{"compound": "elementary step Rh(CH2CHCH2)3* → Rh(CH2CHCH2)2* + CH2CHCH2* over Rh(211) in the presence of 7.9 preadsorbed NH species per nm²", "system": "1.78 nm² cell", "method": "RPBE//rev-vdW-DF2", "remark": "the clean surface's value is doubtful", "change in transition-state energy from the clean surface, with both energies relative to the gas [eV]": 2.59}
{"compound": "elementary step HCOOH* ⟶ HCOO* + H* on a Ru(0001) surface precovered with 2,3-dimethylbutadiene at 1.3 nm⁻²", "system": "1.59 nm² cell, dmbd: 2,3-dimethylbutadiene", "method": "optB88-vdW//rev-vdW-DF2", "remark": "the same calculation in rev-vdW-DF2 missed its lab check on clean surfaces' barriers; the clean surface's cell may differ in width", "change in transition-state energy from the clean surface, with both energies relative to the gas [eV]": -0.10}
{"compound": "reaction Mo(CH2CHCH2)Cp(CO)2* → MoCp(CO)2* + CH2CHCH2* on Mo(321) precovered with 10.8 NH per nm²", "system": "1.67 nm² cell", "method": "r2SCAN+rVV10//rev-vdW-DF2", "remark": "the same calculation in rev-vdW-DF2 missed its lab check on clean surfaces' barriers; the clean surface was searched harder than the layer; only an estimate, as no saddle converged; it binds differently on the clean surface; the clean surface's value is doubtful", "change in transition-state energy from the clean surface, with both energies relative to the gas [eV]": 6.14}